{"formula": "orthorhombic MgZrZn6", "sg": "Amm2", "xc": "DFT-r2SCAN", "Fermi-level density of states [per eV per atom]": 0.32}
{"formula": "orthorhombic Zr3Ir2PdZnAl2", "sg": "Amm2", "xc": "DFT-r2SCAN", "Zr 4d partial density of states at the Fermi level per eV per Zr atom": 0.51, "Ir 5d partial density of states at the Fermi level per eV per Ir atom": 0.30, "Pd 4d partial density of states at the Fermi level per eV per Pd atom": 0.15, "Zn 3d partial density of states at the Fermi level per eV per Zn atom": 0.007, "Al 3p partial density of states at the Fermi level per eV per Al atom": 0.37}
{"formula": "monoclinic Sc12C5S", "sg": "C2/m", "xc": "DFT-r2SCAN", "46 component of the elastic stiffness tensor in Voigt notation [GPa]": -13.1}
{"formula": "monoclinic Li2Ge3Br8", "sg": "C2/m", "xc": "r2SCAN+rVV10", "atomic volume [Å³ per atom]": 26.8}
{"formula": "tetragonal WRh9Ga2", "sg": "P4/mmm", "xc": "DFT-r2SCAN", "maximum ρλ over the transport axes [×10⁻¹⁶ Ω m²]": 16.0}
{"formula": "orthorhombic Pt6Zn5Ga", "sg": "Immm", "xc": "DFT-r2SCAN", "Pt 5d partial density of states at the Fermi level per eV per Pt atom": 0.13, "Zn 3d partial density of states at the Fermi level per eV per Zn atom": 0.007, "Ga 4s partial density of states at the Fermi level per eV per Ga atom": 0.059, "Ga 4p partial density of states at the Fermi level per eV per Ga atom": 0.23}
{"formula": "orthorhombic ordered YbGe0.75Si0.25", "sg": "Pmm2", "xc": "DFT-r2SCAN", "silicon electric field gradient (Vzz) [×10²¹ V/m²]": -3.79, "(Vxx − Vyy)/Vzz at the Si site": 0.70}
{"formula": "orthorhombic rubidium tetrachlorocuprate (Rb2CuCl4)", "sg": "Cmce", "xc": "DFT-HSE06", "theoretical bandgap [eV]": 2.46}
{"formula": "triclinic RhPd3Pt8", "sg": "P1", "xc": "DFT-r2SCAN", "Js [T]": 0.31, "spin polarization at the Fermi level [%]": -12}
{"formula": "tetragonal Sr2NiPt4Ga3", "sg": "P-4m2", "xc": "DFT-r2SCAN", "avg. Bader vol. (Sr) [Å³]": 17.3, "avg. Bader vol. (Ni) [Å³]": 14.0, "avg. Bader vol. (Pt) [Å³]": 24.5, "avg. Bader vol. (Ga) [Å³]": 14.5}
{"formula": "rhombohedral CaSn3I8", "sg": "R-3m", "xc": "r2SCAN+rVV10", "distance to the convex hull [meV/atom]": 1, "cohesive energy of the solid [eV/atom]": 2.87, "mass density [g cm⁻³]": 4.81, "formation enthalpy with spin-orbit coupling [eV/atom]": -0.834}
{"formula": "tetragonal LaRh4B4", "sg": "P42/n", "xc": "DFT-r2SCAN", "imaginary part of the interband dielectric function at 0.5 eV": 52, "imaginary part of the interband dielectric function at 0.75 eV": 33, "imaginary part of the interband dielectric function at 1 eV": 25, "imaginary part of the interband dielectric function at 1.25 eV": 21, "imaginary part of the interband dielectric function at 1.5 eV": 22, "imaginary part of the interband dielectric function at 2 eV": 23}
{"formula": "BaAu4Al4", "sg": "P42/nmc", "xc": "DFT-r2SCAN", "theoretical bandgap [eV]": 0.00}
{"formula": "triclinic C15H9F5N2O", "sg": "P-1", "xc": "r2SCAN+rVV10", "electron density-of-states effective mass [m0]": 7.1, "conduction-band effective DOS at 300 K [per cm³]": 4.7e+20, "spacing of the two lowest CBs [eV]": 0.05, "hole effective mass [m0]": 9.4, "mdh* [m0]": 8.7, "Nv at 300 K [per cm³]": 6.5e+20}
{"formula": "SrSc2Mg9", "sg": "R-3m", "xc": "DFT-r2SCAN", "atomic volume [Å³ per atom]": 25.4}
{"formula": "orthorhombic SrAuInGa2", "sg": "Imm2", "xc": "DFT-r2SCAN", "wavelength of the dip in reflectivity [nm]": 460, "reflectance at the local minimum of the reflection spectrum [%]": 54}